Computed values

RbBiNiCl6 (space group #149) was studied in r2SCAN+U+rVV10, where its electron mass (in the ab plane) equals 17 m_e and its electron mass (along c) equals 14 m_e.
Within r2SCAN, K2Ag2TeO6 (space group #12) is found to have a mean Bader basin volume (K) of 19.0 Å³, a mean Bader basin volume (Ag) of 17.0 Å³, a mean Bader basin volume (Te) of 8.8 Å³ and a mean Bader basin volume (O) of 14.6 Å³.